| Formula | Symmetry | Theory | Maximum acousto-optic figure of merit M2 for longitudinal waves [10⁻¹⁵ s³/kg] | max. Brillouin FOM (n⁷p²/ρv) [10⁻⁹ m² s/kg] | Pressure dependence of the mean index of refraction d⟨n⟩/dP [10⁻³ per GPa] | Stress-optical constant C_max [per TPa] |
|---|---|---|---|---|---|---|
| alpha-CaAlF5 | C2/c, no. 15 | r2SCAN+rVV10 | 0.29 | 20.8 | 2.10 | 6.11 |
| La3CI5 | P-1, no. 2 | r2SCAN+rVV10 | 1733.4 | 27314 | 173.53 | 256.7 |
| Y6WO12 | R-3 | r2SCAN+rVV10 | 0.61 | 54.5 | 1.33 | 5.40 |
| Cu2ZnSiTe2S2 | C2, no. 5 | r2SCAN+rVV10 | 17.22 | 345.1 | -2.55 | 45.6 |
| o-Zr3N4 | - | r2SCAN+rVV10 | 3.29 | 648 | 0.72 | 10.18 |
| SrZrO3 | Pnma, no. 62 | r2SCAN+rVV10 | 0.37 | 39.0 | 0.19 | 5.20 |
| wurtzite-derived Zn2PN3 | - | r2SCAN+rVV10 | 1.70 | 12.2 | -1.91 | 5.40 |
| Cu2In2Te3S | C2, no. 5 | r2SCAN+rVV10 | 79.70 | 2353.6 | -30.41 | 34.28 |
| Sr2CaWO6 | P2_1/c, no. 14 | r2SCAN+rVV10 | 0.68 | 45.8 | 1.97 | 3.39 |
| Cu2MgGeTe4 | I-42m, no. 121 | r2SCAN+rVV10 | 249.29 | 3404.9 | -42.91 | 41.6 |
| Cs2NaInCl6 | Fm-3m, no. 225 | r2SCAN meta-GGA | 9.55 | 131.2 | 20.19 | 6.58 |
| AgAsO4 | C2/c | r2SCAN+rVV10 | 45.70 | 907 | 19.11 | 133.97 |